Computed values

## diamond cubic Si, F<sub>i</sub>-Se<sub>Si</sub> pair, charge 0, spin 1/2, about Cs symmetry, nucleus: Si with 4 Si at 2.36 to 2.37 Å, 5.83 Å from the atom with the most spin, mean of 6 alike
HSE06 results
remark: probably depends on the cell's size; sensitive to the k-mesh; the isotropic part lacks core polarization
weakest principal silicon-29 hyperfine coupling: -20.0 MHz
²⁹Si principal hyperfine coupling constant (intermediate in magnitude): -20.1 MHz
largest-magnitude principal value of the ²⁹Si hyperfine tensor: -20.8 MHz